DFT results

formula  symmetry  system  method  volume [Å^3/atom]
sodium yttrium bromide (Na3YBr6)  Fm-3m, cubic  at 6 GPa  GGA-PBEsol  27.9
GaAlNP  P3m1, trigonal  +1% uniaxial strain along [0001]  PET-OMat-S (machine-learned potential)  15.5